An In atom (bonded to 6 O at 2.10 to 2.30 Å) in InGaZnO4 (amorphous, quench rate = 270 K/ps) (defect-free, melt-quenched sample 3) was studied in HSE06 on r2SCAN geometries (remark: such values missed their lab check, which had only other elements; a learned potential made the glass), where its quadrupole coupling C_Q of ¹¹⁵In equals -101 MHz.